Calculated properties

bare Cu(111), methoxo(methyl)bis(methylcyclopentadienyl)hafnium adsorbed on a full inhibitor layer of acetylacetone (enol) (bound by Hacac → C5H7O2* + ½ H2; 2.7 per nm²), 1.48 nm² cell, gas at 10 Pa by transition-state theory on optB88-vdW//r2SCAN+rVV10 (remark: not checked against measurements; the inhibitors move aside, over an unknown barrier; with estimated vibrations) => log10(θ) at adsorption-desorption equilibrium for the intact molecule, 250 °C, reactions ignored -7.8
single gas-phase pair of neutral Ne and Pb atoms, lowest-energy state found, separate α and β spatial orbitals by scalar-relativistic r2SCAN => S² expectation value at an internuclear distance of 0.6 Å 0.00, S² expectation value at an internuclear distance of 0.7 Å 0.00, S² expectation value at an internuclear distance of 0.8 Å 0.00, S² expectation value at an internuclear distance of 0.9 Å 2.01, S² expectation value at an internuclear distance of 1 Å 2.01, S² expectation value at an internuclear distance of 1.1 Å 2.01
amorphous phase of In-Ga-Zn-O with 1:3:2 cation stoichiometry, O atom (bonded to 1 In, 2 Ga and 1 Zn at 1.92 to 2.17 Å), melt-quench model no. 4, without defects by r2SCAN (remark: such values missed their lab check; a learned potential made the glass) => nuclear quadrupole coupling constant C_Q of ¹⁷O -3.92 MHz, quadrupolar asymmetry 0.39
amorphous ZrO2 on amorphous Al2O3, Zr atom (bonded to 7 O at 2.06 to 2.45 Å; 2.1 Å from the defect's centre; 0.5 Å into the amorphous ZrO2 from the interface) at an O vacancy (charge +2; 0.6 Å into the amorphous ZrO2 from the interface) in a stack by HSE06 (remark: one small model of the interface; includes a wider rearrangement of the stack) => IAO partial charge on Zr in the ground state 1.67 e
a free-standing (011) film of 8 cation layers cut from polar orthorhombic (Pca21) Hf0.5Zr0.5O2, polar axis c, Hf and Zr in alternate planes, with 1 × (3 O replaced by 2 N) on each face per 37 Å² cell by r2SCAN+rVV10 (remark: not checked against measurements) => mean bond length of N bound to 4 cations (inside the film) 2.14 Å, mean Bader charge of N bound to 4 cations (inside the film) -1.68 e
surface reaction CH3C(CH)CHC(CH2)CH2* + O* ⟶ CH3C(C)CHC(CH2)CH2* + OH* on the Ru(10-15) slab by RPBE//rev-vdW-DF2 (remark: not checked against measurements) => reaction energy at infinite separation of the adsorbed species -0.10 eV
adsorbate-free W(110), N atom (in C5H15N2Si; bonded to 2 C and Si, and to W of the surface) of reacted SiMe2(NMe2)2 (split into C5H15N2Si (on W) and CH3 (on W)), coverage 0.88 × 10¹⁴ cm⁻² by r2SCAN ΔSCF on r2SCAN+rVV10 geometries (remark: not checked against measurements; other products may be lower) => vacuum-referenced N 1s binding-energy shift (work function of the adsorbate-free surface added) vs. gas-phase SiMe2(NMe2)2 (N bonded to 2 C and Si) 0.23 eV, initial-state part of the N 1s shift (relative to N bonded to 2 C and Si in gaseous SiMe2(NMe2)2, after adding the adsorbate-free surface's work function) 2.75 eV, final-state (screening) part of the N 1s shift (relative to N bonded to 2 C and Si in gaseous SiMe2(NMe2)2, after adding the adsorbate-free surface's work function) -2.52 eV
clean molybdenum (110) surface, reaction MoCl5 → MoCl4* + Cl* at a full inhibitor layer of benzenethiol (bound by PhSH → C6H5* + S* + ½ H2; 2.0 per nm²), less one molecule per cell,, 1.54 nm² surface unit cell, gas-phase pressure of 10 Pa by transition-state theory on rev-vdW-DF2//r2SCAN+rVV10 (remark: not checked against measurements; from a constrained structure, not a true saddle; other bonds change too; with estimated vibrations) => base-10 logarithm of the reverse rate coefficient in s⁻¹ at 400 °C 9.9
breaking of the Si-N bond in a cluster model of SiCN, Si(OH)3-N(CH3)2, on reaction with H3PO4 in the aqueous phase, plus 3 explicit H2O, etchant conc. 1 M, proceeding associatively by r2SCAN-D4/SMD//B3LYP-D4 (remark: this method missed its lab check; the change with temperature is unreliable; ωB97M-V's Si-N barriers are far below those from measured etch rates) => base-10 logarithm of the per-bond Eyring rate in s⁻¹ at 80 °C and an etchant concentration of 1 mol L⁻¹ 8.8, base-10 logarithm of the per-bond Eyring rate in s⁻¹ at 160 °C and an etchant concentration of 1 mol L⁻¹ 9.7
the gas-phase ligand exchange RhCl(CO)2 + Al(CH3)3 → Rh(CH3)(CO)2 + Al(CH3)2Cl by PW6B95-D3(BJ)//ωB97X-D3(BJ) (remark: not checked against measurements) => 298 K reaction enthalpy -32.8 kJ mol⁻¹
gas-phase reaction Mg(allyl)2 → Mg(allyl) + allyl by a collision-limit estimate on r2SCAN-D4//PBE0-D3(BJ) (remark: not checked against measurements) => log₁₀ of the upper-bound high-pressure-limit rate coefficient in s⁻¹ at 200 °C -3.0, log₁₀ of the upper-bound high-pressure-limit rate coefficient in s⁻¹ at 300 °C 0.8, log₁₀ of the upper-bound high-pressure-limit rate coefficient in s⁻¹ at 400 °C 3.5
Ti on the Cu site at the (112)[1-10] symmetric tilt grain boundary in θ-CuAl2, one solute per 0.83 nm² of boundary area by RPBE (remark: not checked against measurements; the fracture surfaces are metastable) => Rice-Wang change in work of separation per solute atom, solute at its most stable site on either fracture surface (negative if embrittling) 0.19 eV
amorphous phase of In-Ga-Zn-O with 5:1:3 cation stoichiometry, O atom (bonded to 4 In; 2.73 Å from the defect) at interstitial H (charge -1; as a hydroxyl; nearest metals Zn at 2.4 Å, Ga at 2.5 Å, In at 2.6 Å, In at 2.7 Å and In at 2.8 Å) by LAK on r2SCAN geometries (remark: such values missed their lab check; a learned potential made the glass; metals trap two of the electrons, and in HSE06 such forms are almost never as stable as charge +1) => nuclear quadrupole coupling constant C_Q of ¹⁷O -2.17 MHz
HfO2(-111) (monoclinic, fluorinated surface, 18.3 F/nm²), reaction Hf* + 4 F* + H(Me2amd)(g) → Hf vacancy + HfF3(Me2amd)(g) + HF(g) (Me2amd = N,N'-dimethylacetamidinate) at a top Hf atom (originally bonded to already come out onto the surface, 6.3 Å from its site, and has 6 F), with surface reconstruction, 1.31 nm² surface cell by r2SCAN+rVV10 (remark: this method missed its lab check on which materials etch; the surface has many rebuilt forms, and lower ones may exist; the surface is metastable, as it has a lower form) => energy of the overall reaction per atom removed 3.05 eV
alpha-quartz SiO2, interstitial potassium atom by r2SCAN => Bader charge on K for defect charge state q = +1 0.84 e
gas-phase reaction TiCp(NMe2)3 → TiCpH(NMe2)2 + MeN=CH2 by CCSD(T)//PBE0-D3(BJ) (remark: not checked against measurements) => ΔH_298K for the reaction 171.7 kJ mol⁻¹